At the r2SCAN+rVV10 level, the AsH₃/monoclinic HfO₂(001) adsorption system, bare surface (non-dissociative adsorption, θ = 0.95 nm⁻²) (remark: the surface is metastable, as it has a lower form) shows a shortest interfacial As-Hf bond, adsorbate As to substrate Hf of 2.95 Å and a maximum adsorption-induced As–H bond length change of -0.019 Å.